DFT results

r2SCAN shifted to the HSE06 gap predicts that InNb(PO4)2 (C2/m) has a RI at 589 nm (along b) of 1.93, a RI at 589 nm (vibration direction 17° from a) of 1.95 and a n at 589 nm along the indicatrix axis 19° from the crystallographic c axis of 2.02.